First-principles data

## amorphous InGaZnO_x (In/Ga/Zn molar ratio 2/1/3), Zn atom (bonded to 4 O at 1.95 to 2.13 Å), defect-free, melt-quenched sample 5
HSE06 on r2SCAN geometries results
remark: such values missed their lab check; a learned potential made the glass
⁶⁷Zn quadrupolar coupling constant C_Q: 22.3 MHz

## a-Ga-Zn-O (cation ratio Ga:Zn = 1:2), Zn atom (bonded to 4 O at 1.94 to 2.02 Å) (the higher in coupling of 2 such), defect-free, melt-quenched sample 7
HSE06 on r2SCAN geometries results
remark: such values missed their lab check; a learned potential made the glass
⁶⁷Zn quadrupolar coupling constant C_Q: 26.0 MHz